At the DFT-r2SCAN level, Sr3ScRu2O9 in P-3m1 shows a slope of ln(magnetic moment) vs. ln(volume) of 0.16 and a B of 174 GPa.